compound & symmetry & case & theory & distance from the Ti atom to its nearest neighbour, F (charge +2) [Å] & distance from the Ti atom to its nearest neighbour, F (charge +1) [Å] & distance from the Ti atom to its nearest neighbour, F (charge 0) [Å] \\
\hline
CaF2 & Fm-3m & interstitial Ti & DFT-r2SCAN & 2.20 & 2.26 & 2.30 \\